PBE run on Cd3SSe2 in Imm2, #44, (100) facet, 4.3 Å slab finished: surface formation energy = 0.23 J m-2
r2SCAN+D3(BJ) run on Au3Li in Pm-3m, (111) surface, 6.9 Å film (remark: doubtful: it includes the strain energy of another functional's geometry) finished: surface formation energy = 1.20 J m-2
PBEsol run on MnRuP2 in P21/m, #11, (001) facet, 12.0 Å slab (remark: doubtful) finished: surface formation energy = 2.40 J m-2
PBEsol run on Ti4CN in I-4m2, #119, (100) facet, 6.2 Å slab finished: surface formation energy = 2.06 J m-2
PBEsol run on In5P3As2 in R3m, #160, (11-20) facet, 4.2 Å slab finished: surface formation energy = 0.51 J m-2
PET-OMat-S+D3(BJ) (machine-learned potential) run on zinc-blende GaSb in F-43m, (110) surface, 4.4 Å film finished: surface formation energy = 0.58 J m-2
PBEsol run on HfZr2N3 in I4/mmm, #139, (001) facet, 13.6 Å slab finished: surface formation energy = 1.71 J m-2
rSCAN run on hcp Ag, (0001) facet, 14.5 Å slab (remark: doubtful: it includes the strain energy of another functional's geometry) finished: surface formation energy = 0.90 J m-2 [measured: Ag (Fm-3m): mean surface energy 1.14 J/m²]
MACE-MPA-0 (machine-learned potential) run on Hf2CoAuSn2 in R3m, #160, (11-20) facet, 6.6 Å slab finished: surface formation energy = 1.43 J m-2
MACE-MPA-0 (machine-learned potential) run on HfNiSi2 in Pmn21, #31, (100) facet, 7.7 Å slab finished: surface formation energy = 1.52 J m-2
optB86b-vdW run on LiIn in Pm-3m, #221, (110) facet, 14.2 Å slab (remark: doubtful: it includes the strain energy of another functional's geometry) finished: surface formation energy = 0.55 J m-2
LDA (VWN) run on HfZrC2 in P4/mmm, #123, (110) facet, 7.0 Å slab (remark: doubtful: it includes the strain energy of another functional's geometry) finished: surface formation energy = 2.07 J m-2
PBE run on Ga2PSb in R3m, (11-20) surface, 8.3 Å film finished: surface formation energy = 0.42 J m-2
PBE run on BiAs in R3m, (11-20) surface, 4.2 Å film (remark: doubtful: it includes the strain energy of another functional's geometry) finished: surface formation energy = 0.23 J m-2
WC run on MgHgS2 in R3m, (11-20) surface, 8.1 Å film (remark: doubtful: it includes the strain energy of another functional's geometry) finished: surface formation energy = 0.40 J m-2
PBEsol run on NbMo in Cmmm, #65, (100) facet, 9.6 Å slab finished: surface formation energy = 3.39 J m-2